At the r2SCAN+U level, CsMnPO4 (space group Pna21) shows a net magnetization of 0.0 μB per atom.

At the DFT-r2SCAN level, Mn2CoRu (space group Imm2) shows a net magnetization of 0.0 μB per atom.